DFT results

compound, space group, method, result, experiment
Ca₅Sb₂Te₂, Cmce, r2SCAN+rVV10, mass density 4.15 g cm⁻³; E_hull (compound itself excluded from the hull) 32 meV atom⁻¹; cohesive energy per atom 3.92 eV/atom, -
Ba2MgCl6, P21/c, r2SCAN+rVV10, mass density 3.44 g cm⁻³; E_hull (compound itself excluded from the hull) 6 meV atom⁻¹; cohesive energy per atom 4.33 eV/atom, -
Al₄Ni₁₅V, P4/m, DFT-r2SCAN, mass density 7.91 g cm⁻³; E_hull (compound itself excluded from the hull) -3 meV atom⁻¹; cohesive energy per atom 4.84 eV/atom; electronic density of states at the Fermi level N(E_F) 0.64 per eV per atom, -
Ruddlesden-Popper Nb₂SrRb₂O₇, -, DFT-r2SCAN, mass density 5.10 g cm⁻³; E_hull (compound itself excluded from the hull) -36 meV atom⁻¹; cohesive energy per atom 5.86 eV/atom, -
SnCo₂Ho₂C, Immm, DFT-r2SCAN, mass density 9.02 g cm⁻³; E_hull (compound itself excluded from the hull) 115 meV atom⁻¹; electronic density of states at the Fermi level N(E_F) 0.57 per eV per atom, -
Al₈Cu₄Th, I4/mmm, r2SCAN+rVV10, mass density 5.86 g cm⁻³; E_hull (compound itself excluded from the hull) 6 meV atom⁻¹; cohesive energy per atom 4.36 eV/atom; electronic density of states at the Fermi level N(E_F) 0.36 per eV per atom, -
Lu₂Na₂B₂TeO₁₀, P2₁/c, r2SCAN+rVV10, mass density 5.97 g cm⁻³; E_hull (compound itself excluded from the hull) -25 meV atom⁻¹; cohesive energy per atom 5.92 eV/atom, -
Sc₃GeN₂, P6₃/mmc, revTPSS, mass density 4.68 g cm⁻³; electronic density of states at the Fermi level N(E_F) 0.19 per eV per atom, -
InSb₂Se₃, C2/m, r2SCAN+rVV10, mass density 5.78 g cm⁻³; E_hull (compound itself excluded from the hull) 149 meV atom⁻¹; cohesive energy per atom 2.98 eV/atom; electronic density of states at the Fermi level N(E_F) 0.13 per eV per atom, -
Pb₃La₄, I4̄3d, DFT-PBEsol, mass density 8.39 g cm⁻³; E_hull (compound itself excluded from the hull) -17 meV atom⁻¹; electronic density of states at the Fermi level N(E_F) 0.11 per eV per atom, -
Y16SnRu15O48, P-1, DFT-r2SCAN, mass density 6.90 g cm⁻³; E_hull (compound itself excluded from the hull) 89 meV atom⁻¹; cohesive energy per atom 6.20 eV/atom; electronic density of states at the Fermi level N(E_F) 0.20 per eV per atom, -
RuHg₇Cs₈H₈F₄₈, P1, DFT-r2SCAN, mass density 4.87 g cm⁻³; E_hull (compound itself excluded from the hull) 9 meV atom⁻¹; cohesive energy per atom 2.84 eV/atom, -
In8MoAs7S32, I-4, r2SCAN+rVV10, mass density 3.49 g cm⁻³; E_hull (compound itself excluded from the hull) 119 meV atom⁻¹; cohesive energy per atom 3.39 eV/atom, -
β-tin Ge, I41/amd, DFT-r2SCAN, mass density 6.46 g cm⁻³; cohesive energy per atom 3.52 eV/atom; electronic density of states at the Fermi level N(E_F) 0.356 per eV per atom, "Ge (Fd-3m): cohesive energy = 4.07 eV per atom (heat of sublimation); Ge (diamond cubic, Fd-3m): density = 5.35 g/cm³ (given as specific gravity)"
UV2O6, P-1, r2SCAN+U, mass density 6.98 g cm⁻³; E_hull (compound itself excluded from the hull) 8 meV atom⁻¹, -
Al₄Zr₅, P6₃/mcm, DFT-r2SCAN, mass density 5.24 g cm⁻³; E_hull (compound itself excluded from the hull) 64 meV atom⁻¹; cohesive energy per atom 5.21 eV/atom; electronic density of states at the Fermi level N(E_F) 0.68 per eV per atom, -
InAg₃F₇, Cm, r2SCAN+rVV10, mass density 6.17 g cm⁻³; E_hull (compound itself excluded from the hull) 45 meV atom⁻¹; cohesive energy per atom 3.47 eV/atom, -
TiYSi, P4/nmm, r2SCAN+rVV10, mass density 4.45 g cm⁻³; E_hull (compound itself excluded from the hull) -34 meV atom⁻¹; cohesive energy per atom 5.45 eV/atom; electronic density of states at the Fermi level N(E_F) 0.40 per eV per atom, -
TbCuW2O8, P-1, DFT-r2SCAN, mass density 8.05 g cm⁻³; E_hull (compound itself excluded from the hull) 22 meV atom⁻¹, -
Li6Mn9O20, P-1, r2SCAN+U, mass density 4.16 g cm⁻³; E_hull (compound itself excluded from the hull) 16 meV atom⁻¹, -
NbZrTe₄, C2/m, r2SCAN+D4, mass density 6.59 g cm⁻³; E_hull (compound itself excluded from the hull) 47 meV atom⁻¹; electronic density of states at the Fermi level N(E_F) 0.53 per eV per atom, -
Na3Au2Sn, Fmm2, DFT-r2SCAN, mass density 6.91 g cm⁻³; E_hull (compound itself excluded from the hull) 26 meV atom⁻¹; electronic density of states at the Fermi level N(E_F) 0.24 per eV per atom, -
InPd₂, Pnma, DFT-r2SCAN, mass density 10.98 g cm⁻³; E_hull (compound itself excluded from the hull) -10 meV atom⁻¹; cohesive energy per atom 4.10 eV/atom; electronic density of states at the Fermi level N(E_F) 0.41 per eV per atom, -
SnAlAgSe₄, I4̄, DFT-r2SCAN, mass density 4.92 g cm⁻³; E_hull (compound itself excluded from the hull) 4 meV atom⁻¹; cohesive energy per atom 3.43 eV/atom, -